Computed values

formula & space group & case & functional & remark & result \\
\hline
extra La atom in ordinary-density amorphous SiO$_2$ built by bond switching & - & q = +1 e, averaged over the simulation cells & r²SCAN+rVV10 on r²SCAN geometries & not checked against measurements; the glass is a bond-switching model; a lower path may be missing & migration energy barrier to a distance of 10 Å, referenced to the lowest site 2.50 eV \\
Rh(111) with 4.0 Br per nm² on its terrace & - & etch step *RhBr2 + *Br → RhBr3(g) (the Rh is an adatom, and takes Br from the terrace), 0.99 nm² cell & RPBE//r²SCAN+rVV10 & not checked against measurements; a higher saddle may lie on the way; its electronic state is in doubt; r2SCAN+rVV10's magnetism here may be an artefact; the saddle may be that of another motion & energy barrier 0.23 eV; reverse barrier height referenced to the adsorbed products 0.26 eV \\
monoclinic hafnium dioxide & - & silicon-yttrium pair (Si$_\text{Hf}$–Y$_\text{Hf}$), charge 0, spin 1/2, about C1 symmetry, nucleus: Hf with 7 O at 2.05 to 2.23 Å, 2.16 Å from the atom with the most spin & r²SCAN on HSE06 geometries & a lower, rearranged state exists & net spin within the atom's Voronoi cell -0.005 electrons \\
monoclinic zirconium oxide & - & yttrium-hydrogen pair (Y$_\text{Zr}$–H$_\text{i}$), charge -1, spin 1/2, about C1 symmetry, nucleus: Zr with 7 O at 2.05 to 2.29 Å, 5.7 Å from the atom with the most spin & PBEsol on HSE06 geometries & hardly checked against measurements for such a metal; this charge is never the stable one; much of the isotropic part may be the PAW potential's error; the isotropic part is numerically unsure by about 3 MHz; the orbital term is left out, and may be large; the isotropic part lacks core polarization & isotropic hyperfine parameter a for zirconium-91 -6.20 MHz \\
the reaction Si2Cl6* → SiCl2SiCl3* + Cl* on Si-terminated PtSi(011) (axes b < a < c) precovered with 3.8 CH3 per nm² & - & 1.58 nm² cell & harmonic transition-state theory on r²SCAN+rVV10//rev-vdW-DF2 & the same calculation in rev-vdW-DF2 missed its lab check on clean surfaces' barriers; DFT didn't follow the whole path; may be too fast, as any rise to the separated fragments isn't counted & log10 k$_f$(200 °C) in s⁻¹ 7.1; log10 k$_f$(300 °C) in s⁻¹ 7.9; log10 k$_f$(400 °C) in s⁻¹ 8.5; log10 of the reactive uptake coefficient at 300 °C, excluding site blocking by the layer -3.8 \\
the aqueous cleavage of the Si-O bond of Si(OH)2-O in the ring Si(OH)2O(SiH2O)2 (a cluster model of strained SiO2) by H2PO4⁻ & - & 3 further explicit waters, etchant at 1 mol/L, associative path & LC-ωPBE-D3(BJ)/SMD//B3LYP-D4 & this method missed its lab check; the change with temperature is unreliable & log10 of the Eyring rate constant per bond (s⁻¹) at 80 °C and 1 M etchant 2.8; log10 of the Eyring rate constant per bond (s⁻¹) at 160 °C and 1 M etchant 2.7 \\
(101) face of α-cristobalite (SiO$_2$) bearing 4.9 single silanols (≡Si–OH) per square nanometre & - & reaction O-Ta(NMe2)4* + H2 → O-TaH(NMe2)3* + HNMe2 (co-reactant's ligand exchange; following O-H* + Ta(NMe2)5 → O-Ta(NMe2)4* + HNMe2; the grafted Ta is bonded to one O of the surface), slab area 1.63 nm² per cell & HSE06-D3(BJ)//r²SCAN+rVV10 with a ωB97M-V cluster correction & r2SCAN+rVV10 missed its lab check on barriers & forward barrier from the adsorbed state 1.03 eV; energy of the activated complex with the isolated reactants taken as zero 0.96 eV; reverse activation barrier E$_a$,r with respect to the adsorbed products 1.31 eV; largest energy rise from any state to any later state along the reaction coordinate, including product desorption 1.03 eV \\
clean platinum (111) surface & - & ordered monolayer of the phosphonic acid C6H2F5O3P (R-PO(OH)2 → RPO3H* + ½ H2, R = pentafluorophenyl) & optB88-vdW on rev-vdW-DF2 geometries & not checked against measurements; a small difference, which magnifies errors; at one density or more, includes a rearrangement of the surface & reaction energy per additional molecule as coverage goes from 3.00 to 3.75 nm⁻² (negative if favourable) -2.6 eV; reaction energy per additional molecule as coverage goes from 3.75 to 4.28 nm⁻² (negative if favourable) -0.7 eV \\
amorphous In-Ga-O with In:Ga = 3:1 & - & O atom (bonded to 4 In; 2.74 Å from the defect) at interstitial H (charge -1; as H on metal; nearest metals In at 1.8 Å, In at 2.1 Å, In at 2.8 Å, In at 2.9 Å and In at 3.5 Å) & r²SCAN & such values missed their lab check; a learned potential made the glass; usually not the lowest form at this charge & C_Q(¹⁷O) 3.21 MHz; electric-field-gradient (EFG) asymmetry η 0.54 \\
bixbyite indium sesquioxide & Ia-3 & aluminum-nitrogen pair (Al$_\text{In}$–N$_\text{O}$), C1-symmetric defect with net charge 0 & HSE06 at r²SCAN's lattice & - & d(N–Al) at the defect 2.012 Å; average Al–O bond length over 5 bonds to the defect Al 1.997 Å \\
intermediate in the addition reaction CrO$_2$Cl$_2$ + BCl$_3$ → CrO(BCl$_2$O)Cl$_3$ in the gas phase & - & S = 0, new bonds formed and old bonds not yet broken & PBE0-D3(BJ)//ωB97X-D3(BJ) & not checked against measurements & 298 K enthalpy referenced to the isolated reactants 48.3 kJ/mol \\
gaseous MgCl(NiPr2) & - & name: chloro(diisopropylamido)magnesium & r²SCAN-D4//ωB97X-D3(BJ) & not checked against measurements & vertical IP 7.34 eV; AIE 7.09 eV; adiabatic electron affinity EA_ad 0.63 eV; E(neutral) − E(anion) at the anion's equilibrium geometry 1.60 eV \\